Calculated properties

We ran DFT-PBE on a (101̄0)-oriented surface of wurtzite AlAs (space group P6₃mc, no. 186) (thickness t = 10.4 Å) and found that its electron affinity χ is 3.62 eV. When AlAs (zincblende, F-43m) is measured, the electron affinity is 3.5 eV (298 K).